At the PBEsol level, the (001) surface plane of tetragonal NbTiN2 in I41/amd (d_slab = 6.4 Å) shows a density of states within about 0.2 eV of the Fermi level of 0.551 states/eV per atom.
According to LDA, 1T-PtSe2 has a density of states within about 0.2 eV of the Fermi level of 0.254 states/eV per atom.
According to PBE, the (010) surface plane of orthorhombic NiPtV in Imm2 (d_slab = 5.5 Å) has a density of states within about 0.2 eV of the Fermi level of 1.732 states/eV per atom.
At the PW91+SOC level, the (110) surface of SnSi2 in I4/mmm (4.7 Å film) (remark: doubtful: the k-mesh, or the interpolation on it, may be too coarse) shows a density of states within about 0.2 eV of the Fermi level of 0.529 states/eV per atom.
According to r²SCAN, the (101) surface plane of tetragonal CuO in P42/mmc (d_slab = 5.1 Å) has a density of states within about 0.2 eV of the Fermi level of 0.572 states/eV per atom.
At the LDA (VWN) level, the (110) surface plane of β-AgLi in Pm-3m (d_slab = 8.8 Å) (remark: doubtful) shows a density of states within about 0.2 eV of the Fermi level of 0.319 states/eV per atom.
According to LDA, the (100) surface plane of orthorhombic Ni2GeSi in Pmn21 (d_slab = 5.1 Å) has a density of states within about 0.2 eV of the Fermi level of 0.437 states/eV per atom.
According to PBEsol, the (100) surface plane of tetragonal TiGeSb in P4/nmm (d_slab = 3.7 Å) has a density of states within about 0.2 eV of the Fermi level of 0.891 states/eV per atom.